DFT results

monoclinic CaScBiTe$_2$Se$_2$ [P2/m, no. 10] was studied in DFT-HSE06, where its computed band gap equals 1.25 eV.